First-principles data

We ran rev-vdW-DF2 on SiF on Rh(111) (1.01 nm² cell) and found that its average formation energy ΔE_form per adsorbed species at 1.0 adsorbates/nm², with gaseous HF, SiH4 and H2 as references is -3.14 eV, its average formation energy ΔE_form per adsorbed species at 4.0 adsorbates/nm², with gaseous HF, SiH4 and H2 as references is -3.14 eV, its average formation energy ΔE_form per adsorbed species at 6.0 adsorbates/nm², with gaseous HF, SiH4 and H2 as references is -3.13 eV, its average formation energy ΔE_form per adsorbed species at 7.9 adsorbates/nm², with gaseous HF, SiH4 and H2 as references is -3.11 eV, its average formation energy ΔE_form per adsorbed species at 9.9 adsorbates/nm², with gaseous HF, SiH4 and H2 as references is -2.91 eV and its average formation energy ΔE_form per adsorbed species at 12.9 adsorbates/nm², with gaseous HF, SiH4 and H2 as references is -2.47 eV. We ran r²SCAN + a Boltzmann size-effect model on LiIrIn2 [Fm-3m, No. 225] ((111) top surface, current along [10-1], single crystal with fully diffuse surfaces) (remark: not checked against measurements; its bulk resistivity comes from a calculation that missed its lab check) and found that its line resistivity at 295 K (5 nm CD, aspect ratio 1) is 28.7 μΩ·cm, its line resistivity at 295 K (10 nm CD, aspect ratio 1) is 18.7 μΩ·cm and its line resistivity at 295 K (20 nm CD, aspect ratio 1) is 13.7 μΩ·cm. When the isolated neutral Sc–Ir diatomic system (lowest electronic state found, classical scattering by the repulsive part of the potential, by centre-of-mass energy) is calculated with scalar-relativistic LDA (remark: not checked against measurements), the momentum transfer cross-section σ_mt at a collision energy of 100 eV is 3.93 Å², the momentum transfer cross-section σ_mt at a collision energy of 300 eV is 2.62 Å², the momentum transfer cross-section σ_mt at a collision energy of 1000 eV is 1.51 Å² and the momentum transfer cross-section σ_mt at a collision energy of 3000 eV is 0.806 Å². We ran HSE06 ΔSCF on r²SCAN+rVV10 geometries on a Hf atom (in C3H12HfN3; bonded to 3 N, and to 2 N of the surface) of the adsorbed product of the step N-Hf(NH2)(NEtMe)2* + NH3 → N-Hf(NH2)2(NEtMe)* + HNEtMe (earlier: Hf(NEtMe)4 binds at N-H and loses NEtMe as HNEtMe, then NH3 replaces the grafted group's NEtMe with NH2, releasing HNEtMe) on β-Si3N4(0001) with 6.0 NH2 and 6.0 NH per nm² (coverage 0.67 per nm²) (remark: its lab check passed, but had no case like this; its calibration, in a metal, may not carry over; the product may have lower forms; less sure for a transition metal in a compound) and found that its Hf 4f7/2 core-level binding energy (CLBE, from the surface's pre-adsorption vacuum level, aligned to one measured peak) is 19.34 eV.